With PBEsol, we obtain for NiSnPF (P4/mmm, no. 123) (at 4 GPa) a magnetic moment per atom of 0.2 μB/atom.

With WC, we obtain for Co₇Ti₄Ge₆ (Im3̄m, no. 229) (remark: doubtful) a density of states N(E) averaged over approximately EF ± 0.4 eV of 0.584 states/eV per atom.